Simulation summary

Task: estimate the PET-OMat-S (machine-learned potential) result for orthorhombic ordered La2Se1.5S1.5 in Pmc2_1.
Answer: E_f -2.12 eV atom⁻¹

Q: What does MS-PBEl give for orthorhombic Ni5AuSn2 intermetallic in Amm2 (remark: doubtful: it includes the strain energy of another functional's geometry)?
A: The E_f is -0.13 eV atom⁻¹.

Q: What does HSE06 give for rhombohedral calcium mercury zinc selenide (Ca2HgZnSe4) in R3m?
A: The E_f is -1.20 eV atom⁻¹.

Q: What does rSCAN give for monoclinic calcium lanthanum silver sulfide (CaLaAgS3) in P2_1/m (remark: doubtful: it includes the strain energy of another functional's geometry)?
A: The E_f is -1.86 eV atom⁻¹.

Task: estimate the LDA result for TaWRu3Co3 in P4mm.
Answer: E_f -0.15 eV atom⁻¹

Task: estimate the HSE06 result for trigonal F6LiRbTe in P312.
Answer: E_f -2.51 eV atom⁻¹

Experiment gives CuGaTe2 (I-42d) a formation enthalpy of -168.2 kJ/mol.
Q: What does LDA give for chalcopyrite CuGaTe2 in I-42d?
A: The E_f is -0.21 eV atom⁻¹.

Task: estimate the r²SCAN result for MgHg3S3Se in R3m.
Answer: E_f -0.58 eV atom⁻¹

Q: What does GGA-PBEsol give for cubic Mg2LaAg intermetallic in F-43m?
A: The E_f is -0.19 eV atom⁻¹.

Q: What does SCAN+rVV10 give for tetragonal BiOSe in I4/mmm?
A: The E_f is -0.77 eV atom⁻¹.

Task: estimate the PET-MAD-S 1.6 (machine-learned potential) result for orthorhombic niobium vanadium nitride (NbVN2) in Pmm2 (1/1 SL).
Answer: E_f -1.32 eV atom⁻¹

Q: What does N12 give for cubic lithium calcium iridium hydride (LiCaIrH6) in F-43m?
A: The E_f is -0.42 eV atom⁻¹.

Task: estimate the MS2 result for rhombohedral barium gold nitride (Ba2AuN) in R-3m (remark: doubtful: it includes the strain energy of another functional's geometry).
Answer: E_f -0.52 eV atom⁻¹

Task: estimate the HSE06 result for BeCu2 in I4/mmm.
Answer: E_f -0.04 eV atom⁻¹

Task: estimate the r²SCAN result for orthorhombic cesium lithium titanium telluride (Cs2Li2TiTe4) in C222.
Answer: E_f -1.21 eV atom⁻¹

Task: estimate the LDA result for Au2Al3 in P-3m1.
Answer: E_f -0.40 eV atom⁻¹